## diamond cubic Si (Fd-3m), C on Si's site next to interstitial C, charge -1, spin 1/2, about C2v symmetry, nucleus: Si with 1 C at 1.85 Å and 3 Si at 2.34 to 2.43 Å, 2.77 Å from the atom with the most spin, mean of 2 alike
DD-PBE0 on HSE06 geometries results
net spin within the atom's Voronoi cell: 0.040 electrons